Calculated properties

rev-vdW-DF2 predicts that substitutional C at the Nb site 3.3 Å below the Si-terminated NbSi₂(101̄2) surface (off-site relaxation of C) (remark: this method missed its lab check on pure metals; a host atom moved far off its site) has a substitution energy E_subst with CH₄ gas minus 2 H₂ as the C source and solid Nb as the Nb sink of 5.54 eV and an energy of the impurity at this site relative to the same kind of site 4.1 Å deep (negative means more stable here) of -1.26 eV.